{"compound": "CdInPS", "space_group": "R3m", "method": "Boltzmann equation in r²SCAN+rVV10", "share of the lattice thermal conductivity that is tunnelling between modes at 300 K by the Boltzmann equation in r2SCAN [%]": 0.31, "ratio of the best direction's lattice thermal conductivity to the worst's at 300 K by the Boltzmann equation in r2SCAN": 1.10, "lattice thermal conductivity in its worst direction at 300 K by the Boltzmann equation in r2SCAN [W/(m K)]": 16.51, "mean width of the phonons, as a share of their frequency, at 300 K by the Boltzmann equation in r2SCAN [%]": 0.63, "mean lattice thermal conductivity at 300 K by the Boltzmann equation in r2SCAN [W/(m K)]": 17.61}